crystal  symmetry  case  method  remark  result
α-Al2O3  R-3c  La on Al's site next to a vacancy of Al  DFT-HSE06  La_Al–v_Al(0) can rearrange into a lower defect; the host may rearrange around La_Al–v_Al(0); La_Al–v_Al can rearrange into a lower defect; v_Al can rearrange into a lower defect  binding energy of the complex (positive means attraction) for neutral defects 2.54 eV
alpha-quartz GeO2  P3121  vacancy of Ge next to interstitial H  DFT-HSE06  v_Ge–H_i(+1) can rearrange into a lower defect; v_Ge–H_i can rearrange into a lower defect; v_Ge can rearrange into a lower defect  binding energy of the complex (positive means attraction) for Fermi level at the host's own trapped hole's level 1.52 eV